Compound	Space group	Method	Remark	Formation energy [eV/atom]	experimental value
RbVCl6	C2/m, No. 12	r²SCAN	-	-1.47	-
IrCuZn4Si2	P-6m2	PBEsol	-	-0.15	-
Ba2Sr2P2O	I4/mmm	MACE-MPA-0 (machine-learned potential)	-	-1.58	-
SrCuYSe3	P21/m	r²SCAN	-	-1.79	-
KNaMg2As2	P4mm, No. 99	MACE-MPA-0 (machine-learned potential)	-	-0.65	-
TiPd2O6	P-31m	vdW-DF-cx	-	-1.36	-
Pb3GeS3Se	R3m, No. 160	r²SCAN	-	-0.52	-
HfZrNbN3	P63mc, No. 186	HSE06	doubtful: it includes the strain energy of another functional's geometry	-1.58	-
Rh2CuSn	P4/mmm, No. 123	LDA	-	-0.20	-
MgHfZrPd	P4mm	PBEsol	-	-0.40	-
YNi2In4	I4/mmm	r²SCAN+rVV10	-	-0.11	-
InPd2Cu	Fm-3m	r²SCAN	-	-0.42	-
SnSi7C8	R3m	r²SCAN	-	-0.14	-
Hf4AuZnN2	P-6m2, No. 187	PBEsol+SOC	doubtful: it includes the strain energy of another functional's geometry	-1.14	-
Ba2CrTaO6	Fm-3m	WC	not the ground state; doubtful: it includes the strain energy of another functional's geometry	-2.85	-
TaCoCu4	F-43m, No. 216	PBEsol	-	0.07	-
Sr2CdBi2	Cmc21, No. 36	r²SCAN	-	-0.89	-
InAlSb2	R3m, No. 160	PBEsol	-	-0.08	-
Ga3Al2N2Sb3	I-4m2	r²SCAN	-	-0.05	-
ScRuCoP2	I-4m2	PET-OMat-S (machine-learned potential)	-	-0.94	-
CdGeTeO6	P312, No. 149	r²SCAN	-	-1.44	-
Ti2Bi5Se12	C2/m, No. 12	MACE-MPA-0 (machine-learned potential)	-	-0.54	-
Mg2Cd2SeTe3	Amm2, No. 38	r²SCAN	-	-0.87	-
Ru5Ga	Cmmm	HSE06	-	0.04	-
CsMg4As3	P4/mmm, No. 123	MACE-MPA-0 (machine-learned potential)	-	-0.65	-
LaCeIr2Ga6	Amm2, No. 38	r²SCAN	-	-0.71	-
GdAlO3 (gadolinium aluminate)	R-3c, No. 167	r²SCAN	-	-3.57	GdAlO3 (perovskite, Pnma): formation enthalpy -1785 kJ/mol (298 K)
BeCd2O3	Imm2, No. 44	MACE-MPA-0+D3(BJ) (machine-learned potential)	-	-1.62	-
BaSrSn2N4	I-4, No. 82	RPA@r²SCAN	-	-0.43	-
InAlAsBi	Pmmn, No. 59	PBEsol	doubtful: the cells may differ in a second way, such as a distortion that only some of them made, so their differences needn't come from the stated change	-0.03	-
YScAu2Ge2	P3m1	MS-B86bl	-	-0.91	-
TiZr3Ga2	Fmm2, No. 42	HSE06	doubtful: it includes the strain energy of another functional's geometry	-0.45	-